Calculated properties

r²SCAN+D3(BJ)-ATM gives Ga2Se3 (space group Cmc21) a formation energy per atom of -0.6 eV atom⁻¹. As measured, Ga2Se3 (cubic, F-43m) has a formation enthalpy of -408.8 kJ/mol, or -0.8474 eV/atom (298 K).
r²SCAN gives Cd2InN (space group R-3m) a formation energy per atom of 0.3 eV atom⁻¹.
r²SCAN+D3(BJ)-ATM predicts that ScTaO4 (space group C2/m) has a formation energy per atom of -3.5 eV atom⁻¹.
PET-MAD-S 1.6 (machine-learned potential) predicts that SrMgZn2F8 (space group Cmmm) has a formation energy per atom of -3.3 eV atom⁻¹.